First-principles data

Pb on the In site (PbIn) in CrPt6In (P4/mmm, No. 123) (substituted fraction x = 1/4) was studied in r2SCAN, where its density of states N(E) averaged over approximately E_F ± 0.4 eV equals 0.892 states/eV per atom, its spin polarization ratio near the Fermi energy equals 39.10 %, its net spin magnetic moment per cell equals 12.18 μB and its largest single-site spin moment (m_max) equals 3.149 μB.
A neutral Te vacancy (VTe) (site 2 of 7) in Cd3Zn4Te7 (P1, No. 1) (42-atom simulation cell, with respect to the elemental phases) was studied in PET-MAD-S 1.6 (machine-learned potential), where its formation energy E_f equals 3.0 eV.
Within r2SCAN, a neutral C interstitial defect (C_i) in Ca2Zn3GaGe4 (P-4m2, No. 115) (30-site supercell) is found to have a maximum atomic displacement in the host lattice of 0.513 Å.
Within r2SCAN+D3(BJ), Ta2W3S10 (Cm, No. 8) is found to have a volume of 18 Å³/atom.